DFT results

hybrid DFT (HSE06) run on Ta2Pd18InGa3 [I4/mmm, No. 139] (remark: doubtful: it includes the strain energy of another functional's geometry) finished: E_mix (ref. TaPd9Ga2 and TaPd9In2, both I4/mmm) = 3.051 meV atom⁻¹